First-principles data

We ran rSCAN on 4H-germanium(0001) surface (d_slab = 13.3 Å, hydrogen termination) and found that its E_vac − E_VBM is 4.50 eV.

When an ultrathin sheet of Ga3 In3 S3 Se1 Te2 is calculated with HSE06 (remark: doubtful), the E_vac − E_VBM is 6.07 eV.

We ran PBE+D3 on the neutral point defect Sb_P (site 3 of 3) in Al1 Ga5 P3 Sb3 in P3m1, #156 (cell size N_atoms = 36) and found that its calculated gap between the highest occupied and lowest unoccupied levels is 0.000 eV.

We ran GGA-PBE on C1 Nb2 Si1 in P4/mmm, #123 and found that its min. optical phonon freq. at Γ (imag. as negative) is -35.95 cm-1.